{"formula": "a shorted capacitor of wurtzite Al0.67Sc0.33N (0001) between Pt(111) electrodes", "case": "8 cation planes thick, ordered alloy with zigzag chains of the rarer cation, fcc Pt strained to fit the film, single domain, with 1 N added for each outermost cation at its top interface, polarized toward the top interface", "xc": "r2SCAN+rVV10", "remark": "not checked against measurements; includes any change in the interface's reconstruction", "ΔE(stoichiometric → N-rich interface), with N taken from N2 at 0 K, uncorrected [eV per N added]": 0.65}